* rhombohedral Zn2CrAl3O8 (No. 166), point defect Cr_Zn^{0}, 28-atom host supercell, chemical potentials taken from the elemental phases: SCAN+rVV10 (remark: doubtful: it includes the strain energy of another functional's geometry) defect formation enthalpy ΔHf 1.19 eV
* trigonal TaMoCN (No. 164), point defect O_i^{0}, 32 atoms/cell: DFT-LDA DOS near EF (about ±0.4 eV) 0.347 states/eV per atom
* orthorhombic Y3Sn7 (No. 65), (010) surface, d_slab = 13.1 Å: HSE DOS near EF (about ±0.2 eV) 0.558 states/eV per atom
* rhombohedral HoCsSe2 (No. 166): GGA-PBEsol volume 31.2 Å3/atom